{"compound": "HgLi2S2Se2Si", "space_group": "#5", "method": "PET-OMat-S (machine-learned potential)", "E − E(Fmm2 ordering) [meV/atom]": 1.129}
{"compound": "ordered AgSn0.5Si0.5Te2", "space_group": "#5", "method": "HSE06 hybrid DFT", "remark": "doubtful: it includes the strain energy of another functional's geometry", "E − E(Fmm2 ordering) [meV/atom]": 53.95}
{"compound": "Cu2HgS2Se2Sn", "space_group": "#40", "method": "optPBE-vdW", "remark": "doubtful: it includes the strain energy of another functional's geometry", "E − E(Fmm2 ordering) [meV/atom]": 14.71}
{"compound": "Ag2SbGaTe4", "space_group": "C2", "method": "AM05", "remark": "doubtful: it includes the strain energy of another functional's geometry", "E − E(Fmm2 ordering) [meV/atom]": 6.083}
{"compound": "Cr3FeCo4", "space_group": "Pmm2", "method": "PET-OMat-S (machine-learned potential)", "E − E(Fmm2 ordering) [meV/atom]": -3.942}
{"compound": "Ag2S2SnTe2Zn", "space_group": "#1", "method": "r2SCAN meta-GGA", "remark": "doubtful: it includes the strain energy of another functional's geometry", "E − E(Fmm2 ordering) [meV/atom]": 64.20}
{"compound": "Ag2HgS2Se2Sn", "space_group": "#5", "method": "B3PW91", "remark": "doubtful: it includes the strain energy of another functional's geometry", "E − E(Fmm2 ordering) [meV/atom]": 0.009}
{"compound": "ordered In0.75Al0.25P0.5Sb0.5", "space_group": "#38", "method": "AM05", "remark": "doubtful: it includes the strain energy of another functional's geometry", "E − E(Fmm2 ordering) [meV/atom]": 2.609}